{"compound": "reaction Ru(acac)2(CO)2* → Ru(CH3C(O)CHC(CH2)O)(acac)(CO)2* + H* on Ru(10-15) precovered with 8.9 H per nm²", "system": "1.69 nm² cell, acac: acetylacetonate", "method": "harmonic transition-state theory on rev-vdW-DF2", "remark": "this method missed its lab check on clean surfaces' barriers; any barrier to entering the layer is left out; may be too fast, as any rise to the separated fragments isn't counted", "log10 of the reactive sticking coefficient at 300 °C, neglecting site blocking by the layer": 0.0}
{"compound": "reaction Rh(cod)(Cp)* → Rh(Cp)* + cod* on Rh(111) precovered with 10.2 H per nm²", "system": "1.57 nm² cell, cod: 1,5-cyclooctadiene", "method": "harmonic transition-state theory on RPBE//rev-vdW-DF2", "remark": "any barrier to entering the layer is left out; DFT didn't follow the whole path; may be too fast, as any rise to the separated fragments isn't counted", "log10 of the reactive sticking coefficient at 300 °C, neglecting site blocking by the layer": -24.5}
{"compound": "the reaction N2H4* → NH2NH* + H* on Ir(111) precovered with 2.5 Me-amd per nm²", "system": "1.61 nm² cell, Me-amd: N,N'-dimethylacetamidinate", "method": "harmonic transition-state theory on optB88-vdW//rev-vdW-DF2", "remark": "the same calculation in rev-vdW-DF2 missed its lab check on clean surfaces' barriers; any barrier to entering the layer is left out", "log10 of the reactive sticking coefficient at 300 °C, neglecting site blocking by the layer": -0.1}
{"compound": "the reaction Mo((CH3)3CN)2Cl2* → Mo((CH3)3CN)2Cl* + Cl* on Mo(110) precovered with 6.8 Cl per nm²", "system": "1.75 nm² cell", "method": "harmonic transition-state theory on rev-vdW-DF2", "remark": "this method missed its lab check on clean surfaces' barriers; an earlier saddle may be higher; may be too fast, as any rise to the separated fragments isn't counted", "log10 of the reactive sticking coefficient at 300 °C, neglecting site blocking by the layer": 0.0}
{"compound": "reaction SiH3CH3* → SiH2CH3* + H* on Si-terminated CoSi2(111) precovered with 2.7 Me-amd per nm²", "system": "1.49 nm² cell, Me-amd: N,N'-dimethylacetamidinate", "method": "harmonic transition-state theory on rev-vdW-DF2", "remark": "this method missed its lab check on clean surfaces' barriers; the layer has a lower arrangement that the search missed; counts from the reactant's rearranged layer; the top may be too high, as its layer is in a higher form than the reactant's", "log10 of the reactive sticking coefficient at 300 °C, neglecting site blocking by the layer": -7.9}